Computed values

underdense amorphous InGaZnO₄ of density 4.75 g/cm³, O atom (bonded to 2 In and 2 Zn; 3.35 Å from the defect) at interstitial H (charge -1; as a hydroxyl; nearest metals In at 2.5 Å, Zn at 2.5 Å, In at 2.8 Å, Ga at 2.9 Å and In at 3.0 Å) by HSE06 on r2SCAN geometries (remark: such values missed their lab check; a learned potential made the glass; metals trap two of the electrons, and in HSE06 such forms are almost never as stable as charge +1) -> ¹⁷O quadrupolar coupling constant C_Q -2.04 MHz